Calculated properties

KCoGa5 (space group Cmcm); r2SCAN+rVV10; magnetic moment: 0.00 Bohr magnetons per atom
Mg₄Ga₂N (101) (space group I4₁/amd); r2SCAN meta-GGA; specific surface energy: 1.03 J/m²
MnP-type MoAs (space group Pnma); r2SCAN+rVV10; G-modulus: 90 GPa; Young's modulus: 233 GPa
CuPS (space group Pbcn); HSE06 hybrid DFT; calculated minimum direct energy gap: 1.80 eV
BiScO₄ (space group I4₁md); r2SCAN+rVV10; formation energy per atom: -2.18 eV/atom
Cs2GeCl4 (space group C2/m), (111) surface; r2SCAN+rVV10; specific surface energy: 0.23 J/m²
Hf2Sb (space group I4/mmm), (001) surface; r2SCAN meta-GGA; vacuum work function: 3.33 eV
Na₈GaAl₄HSi₆BO₂₆F (011̄) (space group P1); r2SCAN meta-GGA (remark: may be polar); specific surface energy: 1.09 J/m²
CsBaI₃ (space group Pnma); HSE06 hybrid DFT; calculated minimum direct energy gap: 5.11 eV
TlCu2O4 (space group I41/a); r2SCAN+U+rVV10; formation energy per atom: -0.78 eV/atom
π-tin selenide; HSE06 hybrid DFT; calculated minimum direct energy gap: 1.63 eV; vs experimental value: SnSe (orthorhombic, Pnma): smallest direct gap 1.2 eV (300 K)
OsC3O3Cl2 (space group P31); PBE0; calculated band-gap energy: 5.28 eV
YZrGe₂ (space group Amm2); r2SCAN+rVV10; magnetic moment: 0.00 Bohr magnetons per atom
Sc₄Te₄Se (space group I4/m); r2SCAN meta-GGA; calculated band-gap energy: 0.00 eV
HfSe₂S (space group P2₁/m); r2SCAN meta-GGA; formation energy per atom: -1.25 eV/atom
Gd₄Lu₂Al₉SiO₂₃N (space group C2); r2SCAN+U, at the ground state's structure; predicted Ce³⁺ 5d level position below the host CBM: 0.40 eV
Sc₂VO₅ (space group P1); r2SCAN+U; crystal density: 4.16 g/cm3; E_hull (compound itself excluded from the hull): -3 meV atom⁻¹
Co₅Ge (space group P4/mmm); r2SCAN meta-GGA; B_0: 177 GPa
AgInGe₂O₆ (space group C2/c); HSE06 hybrid DFT; average volume per atom: 13.0 A^3/atom
NdBCS (space group Cmce); r2SCAN meta-GGA (remark: 4f moments left out); magnetic moment: 0.00 Bohr magnetons per atom
LiBaZnInF6 (space group F-43m); r2SCAN meta-GGA; formation energy per atom: -3.01 eV/atom
Mo₅Ga (101̄0) (space group P3̄m1); r2SCAN meta-GGA; specific surface energy: 2.73 J/m²
AcZr₂N₃ (space group P3̄m1); r2SCAN meta-GGA; mean surface energy of the equilibrium morphology: 1.15 J/m²; Wulff area fraction of the main facet family: 41 %; flatness of the equilibrium crystal shape: 1; elongation of the Wulff shape: 1; particle sphericity from the Wulff construction: 0.88; formation energy E_f of 5 nm NPs: -1.537 eV/atom
Dy₃ThV₄O₁₂ (space group P2₁/m); r2SCAN meta-GGA; G-modulus: 76 GPa; Young's modulus: 202 GPa